At the r2SCAN meta-GGA level, KTlRe2O8 in P21 shows an electronic permittivity of 2.89, a lowest optical vibration at Γ of 21 cm⁻¹ and a highest vibration at Γ, with the longitudinal shift of 1000 cm⁻¹.
At the r2SCAN meta-GGA level, the (010) face of Hf3Zr3N8 (hafnium zirconium nitride) in Pmmn shows a surface energy of 1.52 J/m².
According to HSE06 hybrid DFT, Al2HgSiAs4 in P-42m has a calculated band gap of 0.74 eV.
According to r2SCAN+rVV10, intermetallic In3GaBi4 in P-43m has a formation energy of 0.05 eV per atom.